DFT results

Crystal	System	Method	Remark	Isotropic ⁶⁷Zn hyperfine coupling [MHz]	Principal ⁶⁷Zn hyperfine value (smallest in size) [MHz]	Principal ⁶⁷Zn hyperfine value (middle in size) [MHz]	Principal ⁶⁷Zn hyperfine value (largest in size) [MHz]
amorphous In-Zn mixed oxide with a molar In-to-Zn ratio of 1:3	Zn atom (neighbours O at 1.93, 1.94 and 2.00 Å; H at 1.61 Å; nearest metal Zn at 2.51 Å; 1.61 Å from the defect) at an O vacancy holding one H (charge 0; as H on metal; the missing O was bonded to 1 In and 3 Zn; nearest metals Zn at 1.6 Å, In at 2.1 Å, Zn at 2.1 Å, Zn at 2.1 Å and Zn at 3.1 Å)	LAK on r²SCAN geometries	not checked against measurements; a learned potential made the glass; it may ionize in a larger cell; the isotropic part lacks core polarization; this form is never the stable one in HSE06	19.5	16.0	18.2	24.4